First-principles data

Within DFT (r2SCAN), Ir substituting for Cd in wurtzite CdS [P63mc] (1 in 18) is found to have a cell length a of 4.146 angstrom, a cell parameter along the c axis of 6.748 angstrom, a ⟨dNN⟩ (dopant site, 4-fold coordination) of 2.381 angstrom and a volume change per atom of -1.152 %.
The Mg_{Ag}⁰ defect (next to 6 Ag and 6 Ga) in MgAg₅Ga₆ [C2/m] (relative to the pure elements, supercell of 36 atoms) was studied in AM05 (remark: doubtful: it includes the strain energy of another functional's geometry), where its E_form equals -0.31 eV.
Within DFT (LDA), Zr₃PtPd₂Al₃ [P6̄2m] (remark: doubtful: it includes the strain energy of another functional's geometry) is found to have a formation energy per atom of -0.87 eV atom⁻¹.
Cd₁₂Zn₄S₄AsSe₁₁ [P3m1] was studied in PBEsol0, where its theoretical ε(lowest unoccupied) − ε(highest occupied) equals 0.000 eV.
MgSnP [R3̄m] was studied in hybrid DFT (HSE06) (remark: doubtful), where its theoretical VBM–CBM gap equals 0.22 eV.
Ba₂IrO₄ (001) [I4/mmm] (19.8 Å slab) was studied in DFT (r2SCAN), where its E_surf equals 0.49 J/m^2.
Within DFT (r2SCAN), Bi substituting for Ge (next to 1 Ge and 3 Sn) in Sn5Ge5Si2 [Pm] (1 in 10) is found to have a density of electronic states g(E) within roughly 0.4 eV on either side of the Fermi level of 0.163 states/eV per atom.
Within MS-PBEl, the Se_{O} defect in MgAl₂O₄ spinel [Fd3̄m] (12.5% Se-doped) is found to have a theoretical largest Eg near the Fermi energy of 2.735 eV and a theoretical ε(lowest unoccupied) − ε(highest occupied) of 2.735 eV.